crystal, space group, case, functional, remark, result
tetragonal Hg2ZrSb, I-4m2, (001) in-plane biaxial strain of -0.8%, HSE06 hybrid DFT, -, density of states N(E) averaged over approximately EF ± 0.2 eV 0.369 states/eV per atom; average vF 5.907 10⁵ m/s; ΔE vs. the undeformed cell 1.577 meV/atom; mean in-plane stress (negative in compression) -1.341 GPa
monoclinic Al5NiAgBa, C2/m, "ε_[010] = -0.75%, uniaxial", r2SCAN meta-GGA, -, density of states N(E) averaged over approximately EF ± 0.4 eV 0.301 states/eV per atom; ΔE vs. the undeformed cell 0.398 meV/atom; longitudinal stress in uniaxial tension (+) or compression (−) -0.873 GPa
cubic SnZn4Sr, F-43m, -, PET-OMAD-S (machine-learned potential), -, c11 54.13 GPa; c12 48.97 GPa; c44 -9.11 GPa
triclinic C34H54Se2, P-1, -, rVV10, -, formation enthalpy -0.17 eV per atom
tetragonal AlMn, P4/mmm, 120° spin spiral, GGA-PBEsol, -, theoretical Eg 0.00 eV
orthorhombic Ag4TiMg, Cmmm, "+1.5% strain along [100], no Poisson relaxation", r2SCAN meta-GGA, -, mean nearest-neighbour distance 2.818 angstrom; minimum first-shell coordination distance d_min of Ag 2.812 angstrom; d_max from Ag to its first coordination shell 2.982 angstrom
monoclinic K3Cs3H4F2, C2, -, HSE12s, doubtful, directional harmonic mean hole mass ⟨1/mh*⟩⁻¹ 1.325 m_0
KrF3, P21/c, -, HISS+SOC, -, theoretical direct band gap 5.147 eV
C3H3BrN2O3, P21/m, -, r²SCAN+D3(BJ), -, atomic volume 11.7 A^3/atom
VOCl, -, "ultrathin sheet, both in-plane lattice constants changed by +2.4%", r2SCAN meta-GGA, -, ionization potential 5.91 eV
orthorhombic Au5PtRuFe, Pmm2, -, GGA-PBEsol, -, lowest ω_opt(Γ) (< 0 if imaginary) 56.17 1/cm
C18H12CuS12, P-1, -, r²SCAN+D3(BJ), -, a-axis length 6.364 angstrom; lattice parameter b 7.268 angstrom; c-axis lattice parameter 12.03 angstrom; D_calc 2.098 g/cm^3; mean nearest-neighbour distance 1.372 angstrom